With r2SCAN, we obtain for AuInPtSc (space group F-43m) a formation energy from the elements of -0.83 eV atom⁻¹.